DFT results

We ran DFT (r2SCAN) on Ga2GeTe (I-42d) (+3% biaxial strain in the (001) plane) (remark: without LO-TO splitting) and found that its highest Γ-point phonon frequency is 278 cm⁻¹.
When Cs2TeCl2Br4 (I4/mmm) (fixed Rb2TeCl2Br4 cell) is calculated with DFT-PBEsol (remark: without LO-TO splitting), the highest Γ-point phonon frequency is 254 cm⁻¹.
When MnPt5 (Cmmm) is calculated with DFT (r2SCAN) (remark: without LO-TO splitting), the highest Γ-point phonon frequency is 215 cm⁻¹.
We ran hybrid DFT (HSE06) on Cs2PbCl2At2 (I4/mmm) (at 3 GPa) (remark: without LO-TO splitting) and found that its highest Γ-point phonon frequency is 181 cm⁻¹.